r2SCAN-D4//ωB97X-D3(BJ) gives gaseous PH2(SH) (name: (sulfanyl)phosphine) (remark: not checked against measurements) a vertical ionization energy of 9.75 eV, an adiabatic ionization energy of 8.87 eV, an adiabatic electron affinity of 0.23 eV and an anion vertical detachment energy of 1.53 eV.
PBE0-D3(BJ)//ωB97X-D3(BJ) predicts that gaseous NiHCl (name: chlorohydridonickel) (remark: not checked against measurements) has a vertical ionization energy of 10.94 eV, an adiabatic ionization energy (the cation is rearranged) of 8.27 eV, a vertical electron affinity of 2.19 eV, an adiabatic electron affinity of 2.38 eV and an anion vertical detachment energy of 2.49 eV.